DFT results

Compound  Symmetry  Theory  Shear modulus of elasticity [GPa]  Modulus of elasticity in tension [GPa]
Cu₂NiCl₆  C2/m, monoclinic  r2SCAN+U  11  27
Mn₄CoGa₃  Im-3m, cubic  r²SCAN  55  142
V₅SiO₁₂  P2/m, monoclinic  r2SCAN+U  139  356
GeSi₂O₆  P4₂/mnm, tetragonal  r²SCAN  196  480
Mn2Co4GeAs  P4/mmm  r²SCAN  97  252
OsSb₂O₆  P-1, triclinic  r²SCAN  74  177
inverse spinel NiAl₂O₄  Imma, orthorhombic  r2SCAN+U  82  218
Fe9P  P63/mmc  r²SCAN  51  138
CrFe₃Al₈  P4₂/mnm, tetragonal  r²SCAN  108  249
CuPdO₂  I4₁22, tetragonal  r2SCAN+U  41  114
BiScO4  P2/c  r²SCAN  69  180
NiTh₄N₄  I4/mmm, tetragonal  r²SCAN  81  209